Crystal; Case; Method; Zero-point contribution to the activation barrier measured from the adsorbed reactant [eV]; Change in zero-point energy from the separated reactants to the transition state [eV]; E_coads(with ZPE) − E_coads(without ZPE) for both molecules before reaction [eV]; Vibrational zero-point energy of the separated products relative to that of the separated reactants [eV]
H/Si(110) at a coverage of one H on every top-layer Si atom; etch step (*Si)(*SiH)2SiF + HF(g) + HF(g) → (*Si)(*SiH)SiF2 + *SiH2 + HF(g) (HF breaking the Si-Si chain bond, with a second HF as the proton's relay), computational cell spanning 1.25 nm² in the surface plane; r²SCAN+rVV10; -0.15; -0.01; 0.14; 0.04